| formula | space group | system | theory | remark | electron affinity [eV] | observed |
|---|---|---|---|---|---|---|
| (11-20) rhombohedral CdHfO3 surface | R3c, rhombohedral | t_film = 11.0 Å | PBE | - | 3.98 | - |
| GeYSbTe4 | - | neutral Sb-on-Y antisite in a sheet, 28-atom cell | r²SCAN | doubtful | 3.93 | - |
| MgH4ZnO4 | P2/m | sheet, 1 layer | PBE+D3 | - | 1.39 | - |
| beta-GaSe | - | 2D sheet, 1 ML | PBE+D3(BJ) | - | 3.79 | GaSe (phase not stated): electron affinity = 3.35 eV |
| (110) rock salt MgO surface | - | t_film = 6.0 Å | PBEsol | - | 2.95 | MgO (Fm-3m): electron affinity = 1 eV |
| In2TeSe | R3m | sheet, 2 layers | r2SCAN+D3(BJ) | doubtful | 4.13 | - |
| InGaSe2 | P-3m1 | sheet, 3 layers | LDA | doubtful | 5.08 | - |
| GeTe | - | sheet | PBE0@PBE | - | 2.91 | - |
| Hf2S3Se3Zr | - | neutral S-on-Se antisite (next to 1 Hf and 2 Zr) in a sheet, 27 atoms/cell | LDA | - | 5.38 | - |
| (11-20) rhombohedral AlAsInP surface | R3m, rhombohedral | t_film = 8.2 Å | PBE | - | 4.12 | - |
| (110) orthorhombic PtSnTe4 surface | Imma, orthorhombic | t_film = 5.7 Å | PBEsol | - | 4.40 | - |
| rock-salt MgS | Fm-3m | (110) surface, 9.2 Å film | PBEsol | - | 3.53 | - |
| (010) monoclinic Ge4Se3Sn2Te3 surface | Cm, monoclinic | t_film = 6.3 Å | rev-vdW-DF2 | - | 4.38 | - |
| BN | - | C substituting for N in a sheet, 1 out of 16 | r²SCAN | - | 4.54 | - |
| CsI | - | (001) film, about 12 Å thick | HSE06@PBE | - | 1.31 | - |
| (11-20) trigonal CdGeN2 surface | P3m1, trigonal | t_film = 6.6 Å | PBEsol | - | 4.99 | - |
| WSSe | P-3m1 | sheet, 2 layers | optB88-vdW | - | 3.69 | - |
| HfO2 | P42/nmc | (100) surface, 7.2 Å film | HSE06@PBE | - | 1.54 | HfO2 (phase not stated): electron affinity = 2.7 eV |
| ZnSiN2 | P3m1 | (11-20) surface, 7.7 Å film | LDA | - | 4.51 | - |
| (100) β-GaInO3 surface | - | t_film = 19.1 Å | PBE0@PBE | - | 4.20 | - |
| (010) orthorhombic ordered Ga0.5Al0.5N surface | Pmc21, orthorhombic | t_film = 10.9 Å | PBE0@PBE | - | 2.82 | - |
| (111) antifluorite GeMg2 surface | Fm-3m, cubic | t_film = 7.4 Å | PW91 | - | 2.71 | - |
| (11-20) trigonal AlGa2P3 surface | P3m1, trigonal | t_film = 5.8 Å | LDA | - | 5.22 | - |
| monoclinic PtS3SeSn | Pm, monoclinic | 2D sheet, 1 ML | LDA | doubtful | 5.22 | - |
| (100) orthorhombic HfO4Sn surface | Cmmm, orthorhombic | t_film = 10.2 Å | r²SCAN | - | 5.84 | - |
| (100) orthorhombic BiLiSeTe surface | Pmn21, orthorhombic | t_film = 6.7 Å | SCAN | - | 4.37 | - |
| (11-20) rhombohedral ordered Sn2.5Ge0.5C2 surface | R3m, rhombohedral | t_film = 7.5 Å | PBEsol | - | 4.17 | - |
| (100) orthorhombic GeHfO4 surface | Cmmm, orthorhombic | t_film = 12.9 Å | PBE | - | 6.45 | - |
| monoclinic SSeSn | C2/m, monoclinic | 2D sheet, 1 ML | PBE+D3(BJ) | - | 5.19 | - |
| trigonal MoSSe | P-3m1, trigonal | 2D sheet, 1 ML | HSE03 | doubtful | 3.51 | - |
| In4Ga2Se5S | - | sheet | HSE06@PBE | doubtful | 3.83 | - |
| (11-20) trigonal GaInPSb surface | P3m1, trigonal | t_film = 8.5 Å | r²SCAN | - | 3.89 | - |